Calculated properties

Within DFT (r2SCAN), Ca4In3Ge in Pmm2 is found to have a mean interband ε2 from 800 to 2500 nm of 12. Within DFT (r2SCAN), MnPt3 in P63/mmc is found to have a mean interband ε2 from 800 to 2500 nm of 40. HfZr2AgN in P4/mmm was studied in DFT (r2SCAN), where its mean interband ε2 from 800 to 2500 nm equals 18. Sc5Ru4Rh in P4/mmm was studied in DFT (r2SCAN), where its mean interband ε2 from 800 to 2500 nm equals 12. Within DFT (r2SCAN), Li8PbSn2 in R-3m is found to have a mean interband ε2 from 800 to 2500 nm of 16. Cu2As2Se5 in C2/m was studied in r2SCAN+rVV10, where its mean interband ε2 from 800 to 2500 nm equals 8.8. MgPd6Au5 in Immm was studied in DFT (r2SCAN), where its mean interband ε2 from 800 to 2500 nm equals 31. Within DFT (r2SCAN), BaMg2Au4Zn in R-3m is found to have a mean interband ε2 from 800 to 2500 nm of 32. Zr4ZnAlC2 in P-6m2 was studied in DFT (r2SCAN), where its mean interband ε2 from 800 to 2500 nm equals 27. TmIrSn in P-62m was studied in DFT (r2SCAN), where its mean interband ε2 from 800 to 2500 nm equals 23. Within DFT (r2SCAN), La2Ni2AsP in P-6m2 is found to have a mean interband ε2 from 800 to 2500 nm of 16. Within r2SCAN+rVV10, ScTe4 in P4/mcc is found to have a mean interband ε2 from 800 to 2500 nm of 14. Sc2PtAuGe2 in P3m1 was studied in DFT (r2SCAN), where its mean interband ε2 from 800 to 2500 nm equals 13. Within DFT (r2SCAN), TiFe2Pt in P4/mmm is found to have a mean interband ε2 from 800 to 2500 nm of 27. Within DFT (r2SCAN), Ti2NiIrCu2Ga2 in P-4m2 is found to have a mean interband ε2 from 800 to 2500 nm of 23. TiNbSn4 in I4/mcm was studied in DFT (r2SCAN), where its mean interband ε2 from 800 to 2500 nm equals 39. Within DFT (r2SCAN), La2MgIr3As4 in P-4m2 is found to have a mean interband ε2 from 800 to 2500 nm of 23. Y4P3 in R-3m was studied in r2SCAN+rVV10, where its mean interband ε2 from 800 to 2500 nm equals 19. Within DFT (r2SCAN), MgV2Ir3 in P4/mmm is found to have a mean interband ε2 from 800 to 2500 nm of 42. Zr2Au6In in C2/m was studied in DFT (r2SCAN), where its mean interband ε2 from 800 to 2500 nm equals 34. Within DFT (r2SCAN), ScCu3Si2 in Immm is found to have a mean interband ε2 from 800 to 2500 nm of 26. Within DFT (r2SCAN), Sc3PtGa2Al3 in P-62m is found to have a mean interband ε2 from 800 to 2500 nm of 28. Within DFT (r2SCAN), CaPtAs in I41md is found to have a mean interband ε2 from 800 to 2500 nm of 18. Within DFT (r2SCAN), YScZn2Sn2 in P63/mmc is found to have a mean interband ε2 from 800 to 2500 nm of 22. Within DFT (r2SCAN), Ba2Mg3AlGe4 in P-4m2 is found to have a mean interband ε2 from 800 to 2500 nm of 8.4. Within DFT (r2SCAN), MnIrPtAl in I-4m2 is found to have a mean interband ε2 from 800 to 2500 nm of 31. Within DFT (r2SCAN), Sc3RhGa3Si2 in P-62m is found to have a mean interband ε2 from 800 to 2500 nm of 20. Within DFT (r2SCAN), MgZr5In6 in C2/m is found to have a mean interband ε2 from 800 to 2500 nm of 30. Within DFT (r2SCAN), Co2CuGa3 in P4/mmm is found to have a mean interband ε2 from 800 to 2500 nm of 30. Ti3NiIr2GaAl2 in Amm2 was studied in DFT (r2SCAN), where its mean interband ε2 from 800 to 2500 nm equals 30. LaNiC2 in Cc was studied in DFT (r2SCAN), where its mean interband ε2 from 800 to 2500 nm equals 17. RbLi4Ag3F12 in Im-3 was studied in DFT (r2SCAN), where its mean interband ε2 from 800 to 2500 nm equals 0.03.